Simulation summary

At the MVS level, a sheet of W2SeTe3 (Cm) (3 layers) (remark: doubtful) shows an ionization potential of 4.31 eV.

According to HISS, the (100) surface of CaMnOS (Cmc21) (5.6 Å film) (remark: not the ground state) has an ionization potential of 5.02 eV.